DFT results

formula, space group, case, method, remark, calculated energy gap [eV], lab value
Mg3Pd4Pb2, P-3m1, -, HSEsol, -, 0.00, -
AlPO4 (aluminium phosphate), P21, -, DFT (PBEsol), -, 5.54, AlPO4 (phase not stated): optical gap = 8.1 eV
FeRuAg2O8, I-4, -, DFT (PBEsol), -, 0.00, -
CaW2O6, P-31m, -, WC, -, 0.00, -
BaAl2HfO6, R32, -, B3PW91, -, 5.01, -
LaCuNb2O7Br, P4/mmm, -, PBEsol+SOC, -, 0.00, -
CrGeAl2, I4/mmm, +1.8% shear strain between [100] and [001], DFT (PBEsol), -, 0.00, -
La7YO12, Pm, at 12 GPa, PBE0-1/3, -, 5.04, -
PbMg5Se6, C2/m, -, M06-SX, -, 2.59, -
1T-palladium ditelluride, -, -3% biaxial strain in the (10-10) plane, DFT (r2SCAN), -, 0.00, "unstrained PdTe2 (C6, P-3m1): band gap = 0 eV (a metal, no gap)"
AgHgSI, Pmma, -, GW (G0W0 from r²SCAN), -, 2.32, -
Ru2B3, P63/mmc, +3.38% shear strain between [11-20] and [0001], OFR2, -, 0.00, -
CdSnO2, Pmn21, -0.75% uniaxial strain along [010], r²SCAN+rVV10, -, 0.60, -
La4Ir3Zn, Pmm2, -, DFT (PBEsol), -, 0.00, -
La2NAs, P4/nmm, -, DFT (r2SCAN), doubtful: the gap is so narrow that the bands may be crossed or inverted, 0.06, -
Hf4SnS8Te2, P3m1, -, rVV10, -, 0.00, -